CoP (Pnma), (101) surface
functional: DFT (r2SCAN)
electron work function: 5.40 eV

InRh2Ta (112) surface (I4/mmm, tetragonal)
functional: DFT (r2SCAN)
electron work function: 4.41 eV

Zr2BN (R-3m), (01-18) surface
functional: DFT (r2SCAN)
electron work function: 3.66 eV

FeSi2Tb (111) surface (P21/m, monoclinic)
functional: DFT (r2SCAN)
electron work function: 4.10 eV